Computed values

r2SCAN run on AlCoFe₆ [#123] finished: unscreened plasma energy of the conduction electrons = 5.51 eV, lowest bare plasma energy over all polarisations = 5.38 eV, lowest volume plasmon energy E_p = 16.74 eV, −Re(ε)/Im(ε) at a wavelength of 633 nm = 0.17, total solar absorptance of an opaque surface = 37 %, visible light transmittance of a 10 nm film = 24 %
r2SCAN run on ZnMg₆CuO₈ [#123] finished: spontaneous magnetization = 0.078 T, spin polarization P at the Fermi energy = -97 %
r2SCAN+rVV10 run on Rb5AgO2S [P4/mmm] finished: bulk elastic modulus = 26 GPa
HSE06 run on CeSrLi₂Cl₈ [#10] finished: calculated bandgap = 2.61 eV